Computed values

Within DFT (r2SCAN), tetragonal AuRu2La5 [I4/mcm, no. 140] is found to have a DOS(E_F) of 0.70 per eV per atom.
Within DFT (r2SCAN), rhombohedral K2SrSe2O8 [R-3m, no. 166] is found to have a density of states effective mass for electrons of 0.55 m_0, an effective density of states in the conduction band at 300 K of 1e+19 cm^-3, an energy of the next conduction band above the lowest one of 0.86 eV, a m_h of 5.2 m_0, a density of states effective mass of holes of 6.1 m_0 and an effective density of states at the valence band edge at 300 K of 3.8e+20 cm^-3.
Within hybrid DFT (HSE06), orthorhombic Rh2Ca2AsP [Pmc2_1, no. 26] is found to have a calculated energy gap of 0.00 eV.
trigonal Nb2SnAuS4 [P-3m1, no. 164] was studied in DFT (r2SCAN), where its enthalpy of formation equals -0.97 eV/atom.
Within DFT (r2SCAN), monoclinic V2TiBaO8 [C2/m, no. 12] is found to have a C44 of 39.2 GPa, a C55 of 25.8 GPa, a C66 of 35.2 GPa, a C15 of -18.7 GPa, a C25 of -10.6 GPa and a C35 of -4.1 GPa.
Ta4Nb3Sn [P4/mmm] was studied in DFT (r2SCAN), where its average Bader volume per Ta atom equals 18.5 Å^3, its average Bader volume per Nb atom equals 17.1 Å^3 and its average Bader volume per Sn atom equals 22.3 Å^3.
Within r2SCAN + spin-orbit coupling, trigonal CaMgS2O8 [P-3m1, no. 164] is found to have a r2SCAN E_g w/ SOC of 6.57 eV.
Within hybrid DFT (HSE06), monoclinic WNiCaSrO6 [Pc, no. 7] is found to have a calculated minimum direct band gap of 4.44 eV and a calculated E_g^SOC of 4.30 eV.
Pb3(SeO3)2Cl2 [C2/c] was studied in DFT (r2SCAN), where its ΔE(VB1–VB2) equals 0.17 eV.
Within DFT (r2SCAN), monoclinic VSrN2 [P2_1/c, no. 14] is found to have a C44 of 43.9 GPa, a C55 of 53.4 GPa, a C66 of 36.6 GPa, a C15 of 5.7 GPa, a C25 of 5.9 GPa and a C35 of -24.3 GPa.
monoclinic Zn2IrLa2 [C2/m, no. 12] was studied in DFT (r2SCAN), where its 450 nm reflectance equals 51 %, its 550 nm reflectance equals 49 %, its 633 nm reflectance equals 53 % and its 650 nm reflectance equals 53 %.
Within DFT (r2SCAN), tetragonal AlGa2Cu9 [P4/mmm, no. 123] is found to have a hyperbolic window width of 0.00 eV and a mean imaginary part of the interband dielectric function from 800 to 2500 nm of 9.5.
orthorhombic Pd4VTa [Pmmm, no. 47] was studied in DFT (r2SCAN), where its size of the spin moment per vanadium atom with spin-orbit interaction included equals 1.71 μB.
tetragonal Sn2Pd4Sr [I4/mcm, no. 140] was studied in DFT (r2SCAN), where its plasma energy equals 4.18 eV, its r.m.s. Fermi speed equals 5.98 ×10⁵ m/s, its resistivity–mean free path product (ρλ) equals 17.6 ×10⁻¹⁶ Ω m², its minimum plasma frequency equals 3.79 eV, its ω_p,max equals 4.86 eV and its ρ × λ (best axis) equals 13.1 ×10⁻¹⁶ Ω m².
Within DFT (r2SCAN), orthorhombic Co2MgLa6 [Immm, no. 71] is found to have an enthalpy of formation of -0.04 eV/atom.
Within DFT (r2SCAN), Li3Zn2SbO6 [C2/m] is found to have a shortest Sb–O distance of 1.99 Å, a shortest Zn–O distance of 2.11 Å and a shortest Li–O distance of 2.13 Å.
GaHfSe [P4/nmm] was studied in DFT (r2SCAN), where its K_0 equals 115 GPa.
monoclinic GaPt2Sc2Ge3 [Cm, no. 8] was studied in DFT (r2SCAN), where its maximum ρλ over the transport axes equals 48.9 ×10⁻¹⁶ Ω m².
tetragonal SnAlPd14 [P4/mmm, no. 123] was studied in DFT (r2SCAN), where its DOS(E_F) equals 0.87 per eV per atom.
Within DFT (r2SCAN), monoclinic IrCo [P2/m, no. 10] is found to have a DOS(E_F) of 1.02 per eV per atom.
Within DFT (r2SCAN), orthorhombic MnPrB4 [Pbam, no. 55] (remark: 4f moments left out) is found to have a logarithmic volume derivative of the magnetic moment of 1.93 and a bulk modulus B of 163 GPa.
Within DFT (r2SCAN), cubic IrCoZrMg [F-43m, no. 216] is found to have a size of the spin moment per cobalt atom with spin-orbit interaction included of 1.34 μB.
Fe2CoRh [P4/mmm] was studied in DFT (r2SCAN), where its imaginary dielectric function ε_2 (interband only) at 0.5 eV equals 30, its imaginary dielectric function ε_2 (interband only) at 0.75 eV equals 12, its imaginary dielectric function ε_2 (interband only) at 1 eV equals 11, its imaginary dielectric function ε_2 (interband only) at 1.25 eV equals 20, its imaginary dielectric function ε_2 (interband only) at 1.5 eV equals 22 and its imaginary dielectric function ε_2 (interband only) at 2 eV equals 20.
tetragonal Ru5NbSc2Si2 [P4/mbm, no. 127] was studied in DFT (r2SCAN), where its occupation n_3d per Sc atom equals 1.7, its occupied Sc 3d band centre relative to E_F equals -1.98 eV, its occupation n_4d per Nb atom equals 4.0, its occupied Nb 4d band centre relative to E_F equals -2.76 eV, its occupation n_4d per Ru atom equals 7.5 and its occupied Ru 4d band centre relative to E_F equals -2.46 eV.